DFT results

compound & symmetry & case & functional & remark & result \\
\hline
SrAl2Se2Te2 & Cccm & neutral Se-on-Te antisite, 28-atom cell, from the pure elements & r2SCAN & - & formation energy -0.80 eV \\
TiAgCu$_4$ & F$\bar{4}$3m & lithium-on-copper substitution, 1 in 16 & r2SCAN & - & density of states N(E) averaged over approximately E$_F$ ± 0.4 eV 0.559 states/eV per atom \\
TiNb$_2$Ga$_2$ & P4/mbm & tantalum-on-titanium substitution, 1 in 6 & PBEsol & - & density of states N(E) averaged over approximately E$_F$ ± 0.4 eV 0.695 states/eV per atom \\
GaAlS$_2$Se & Cm & - & r2SCAN & - & directional harmonic mean hole mass ⟨1/m$_h$*⟩⁻¹ 1.051 m0 \\
BaZrIr & P4/nmm & (100) surface plane, 14.0 Å film & PBEsol & - & surface formation energy 1.09 J/m2 \\
Sc$_3$Ga & Pm$\bar{3}$m & - & r2SCAN & - & density of states N(E) averaged over approximately E$_F$ ± 0.4 eV 1.343 states/eV per atom \\
Ag$_2$Te$_3$Mo$_3$O$_{16}$ & C2 & neutral oxygen-site vacancy (site 3 of 8), 24-atom cell & HSE06 & doubtful: differences from other cells or methods may come from unequal k-meshes, smearings or other settings & highest spin moment of any atom 0.530 Bohr magnetons \\
HgZn3Se4 & P3m1 & (11-20) surface, 10.1 Å film & N12 & - & calculated minimum direct band gap 1.325 eV \\
MgCu$_3$Zn$_9$ & P$\bar{1}$ & neutral zinc-site vacancy (12-fold site), 26-atom cell & r2SCAN+D3(BJ) & - & density of states N(E) averaged over approximately E$_F$ ± 0.4 eV 0.219 states/eV per atom \\
Co2AlSi & P4/mmm & (110) surface, 7.6 Å film & LDA & - & electron work function 5.17 eV \\
M'-YTaO4 & P2/c & - & TASK & - & median ħω of optical transitions 10.36 eV \\
ZrTi3N2 & Amm2 & neutral Ti vacancy (site 2 of 2), 24-atom cell & PBEsol & - & density of states N(E) averaged over approximately E$_F$ ± 0.4 eV 0.628 states/eV per atom \\